Simulation summary

LaAgAl₂ (space group R3̄m, rhombohedral) by r2SCAN → total magnetic moment per atom 0.00 μB per atom
Ba₁₆ZrTi₇Se₃₂ (space group Cm, monoclinic) by HSEsol → computed band gap with SOC 2.70 eV, density 4.97 g/cm3, E_compound − E_competing phases 14 meV per atom
TaMoN (001) surface (space group P4/nmm, tetragonal) by r²SCAN+rVV10 → γ_surf 1.80 J m-2
K₄Na₂Si₆O₁₅ (space group C2/c, monoclinic) by HSE06 → computed bandgap energy 5.99 eV
NiPtSi₂ (001) surface (space group P2₁/m, monoclinic), nonmagnetic calculation by r2SCAN → WF 4.79 eV
orthorhombic distrontium silicide by HSE06 → computed smallest valence-to-conduction band separation at the same k-point 0.82 eV
TiV₃O₉ (space group C2/m, monoclinic) by r²SCAN+U → shear modulus 58 GPa, Young's modulus E 154 GPa
Ba2Sr2Au3 (space group Cmcm), neutral Sr vacancy, Sr-rich by r2SCAN → formation enthalpy 1.37 eV